Task: estimate the r2SCAN result for RuPSe in P21/c.
Answer: selenium electric field gradient (Vzz) -13.2 ×10²¹ V/m² and Se-site field-gradient asymmetry parameter 0.26

Task: estimate the r2SCAN+U result for MnSeO4 in Cmcm.
Answer: manganese electric field gradient (Vzz) -3.68 ×10²¹ V/m², Mn-site field-gradient asymmetry parameter 0.30, size of the Mn NMR quadrupolar coupling CQ 29.4 MHz, highest ν_NQR(Mn) 8.66 MHz, selenium electric field gradient (Vzz) 1.86 ×10²¹ V/m² and Se-site field-gradient asymmetry parameter 0.97

Q: What does r2SCAN give for Mg4InBi in P4/mmm?
A: The magnesium electric field gradient (Vzz) is -1.24 ×10²¹ V/m², the Mg-site field-gradient asymmetry parameter is 0.63, the size of the Mg NMR quadrupolar coupling CQ is 5.99 MHz, the highest ν_NQR(Mg) is 1.68 MHz, the indium electric field gradient (Vzz) is 2.11 ×10²¹ V/m² and the In-site field-gradient asymmetry parameter is 0.00.

Task: estimate the r2SCAN result for TiRhPtZn in I-4m2.
Answer: titanium electric field gradient (Vzz) -0.85 ×10²¹ V/m², Ti-site field-gradient asymmetry parameter 0.00, size of the Ti NMR quadrupolar coupling CQ 5.09 MHz, highest ν_NQR(Ti) 1.09 MHz, rhodium electric field gradient (Vzz) 3.71 ×10²¹ V/m² and Rh-site field-gradient asymmetry parameter 0.00

Task: estimate the r2SCAN result for YSc2Ir9 in R-3m.
Answer: yttrium electric field gradient (Vzz) 10.1 ×10²¹ V/m², Y-site field-gradient asymmetry parameter 0.00, scandium electric field gradient (Vzz) 1.42 ×10²¹ V/m², Sc-site field-gradient asymmetry parameter 0.00, size of the Sc NMR quadrupolar coupling CQ 7.53 MHz and highest ν_NQR(Sc) 1.61 MHz

Task: estimate the r2SCAN result for Hf4CoGa in I422.
Answer: hafnium electric field gradient (Vzz) 14.9 ×10²¹ V/m², Hf-site field-gradient asymmetry parameter 0.54, size of the Hf NMR quadrupolar coupling CQ 1210 MHz, highest ν_NQR(Hf) 252 MHz, cobalt electric field gradient (Vzz) 2.25 ×10²¹ V/m² and Co-site field-gradient asymmetry parameter 0.00

Q: What does r2SCAN give for Y2Ni4Ga3Ge in P-4m2?
A: The yttrium electric field gradient (Vzz) is 2.68 ×10²¹ V/m², the Y-site field-gradient asymmetry parameter is 0.56, the germanium electric field gradient (Vzz) is -5.42 ×10²¹ V/m², the Ge-site field-gradient asymmetry parameter is 0.00, the size of the Ge NMR quadrupolar coupling CQ is 25.7 MHz and the highest ν_NQR(Ge) is 4.28 MHz.

Task: estimate the r2SCAN+U+rVV10 result for Fr3MoCl6 in P-31c.
Answer: molybdenum electric field gradient (Vzz) 0.075 ×10²¹ V/m², Mo-site field-gradient asymmetry parameter 0.00, size of the Mo NMR quadrupolar coupling CQ 0.040 MHz, highest ν_NQR(Mo) 0.012 MHz, chlorine electric field gradient (Vzz) 10.5 ×10²¹ V/m² and Cl-site field-gradient asymmetry parameter 0.07

Task: estimate the r2SCAN+U result for Fe2P2O7 in P-1.
Answer: iron electric field gradient (Vzz) 15.1 ×10²¹ V/m², Fe-site field-gradient asymmetry parameter 0.45, phosphorus electric field gradient (Vzz) 6.52 ×10²¹ V/m² and P-site field-gradient asymmetry parameter 0.03

Task: estimate the r2SCAN result for Pt2CuSn4 in R-3m.
Answer: copper electric field gradient (Vzz) -6.48 ×10²¹ V/m², Cu-site field-gradient asymmetry parameter 0.00, size of the Cu NMR quadrupolar coupling CQ 34.5 MHz and highest ν_NQR(Cu) 17.2 MHz

Q: What does r2SCAN give for YbAl2Se4 in Cccm?
A: The ytterbium electric field gradient (Vzz) is 5.49 ×10²¹ V/m², the Yb-site field-gradient asymmetry parameter is 0.76, the aluminum electric field gradient (Vzz) is -0.96 ×10²¹ V/m², the Al-site field-gradient asymmetry parameter is 0.35, the size of the Al NMR quadrupolar coupling CQ is 3.41 MHz and the highest ν_NQR(Al) is 0.999 MHz.

Task: estimate the r2SCAN result for Zn3Sb2 in P-42_1m.
Answer: antimony electric field gradient (Vzz) -3.73 ×10²¹ V/m², Sb-site field-gradient asymmetry parameter 0.58, size of the Sb NMR quadrupolar coupling CQ 49.0 MHz and highest ν_NQR(Sb) 13.9 MHz

Task: estimate the r2SCAN result for Ni2Cu3 in R-3m.
Answer: nickel electric field gradient (Vzz) -1.68 ×10²¹ V/m², Ni-site field-gradient asymmetry parameter 0.00, size of the Ni NMR quadrupolar coupling CQ 6.60 MHz and highest ν_NQR(Ni) 3.30 MHz

Task: estimate the r2SCAN result for Hf3Rh4Zn in P4/mmm.
Answer: rhodium electric field gradient (Vzz) 4.03 ×10²¹ V/m², Rh-site field-gradient asymmetry parameter 0.15, zinc electric field gradient (Vzz) 0.49 ×10²¹ V/m², Zn-site field-gradient asymmetry parameter 0.00, size of the Zn NMR quadrupolar coupling CQ 1.43 MHz and highest ν_NQR(Zn) 0.430 MHz

Task: estimate the r2SCAN+rVV10 result for K2CaPbBr6 in P2_1/c.
Answer: potassium electric field gradient (Vzz) -0.89 ×10²¹ V/m², K-site field-gradient asymmetry parameter 0.63, size of the K NMR quadrupolar coupling CQ 1.29 MHz, highest ν_NQR(K) 0.687 MHz, calcium electric field gradient (Vzz) 0.40 ×10²¹ V/m² and Ca-site field-gradient asymmetry parameter 0.04

Q: What does r2SCAN+rVV10 give for EuAu3(CN)6·3H2O in P6_3/mcm?
A: The nitrogen electric field gradient (Vzz) is -7.13 ×10²¹ V/m², the N-site field-gradient asymmetry parameter is 0.07, the size of the N NMR quadrupolar coupling CQ is 3.53 MHz, the highest ν_NQR(N) is 2.70 MHz, the hydrogen electric field gradient (Vzz) is 3.83 ×10²¹ V/m² and the H-site field-gradient asymmetry parameter is 0.14.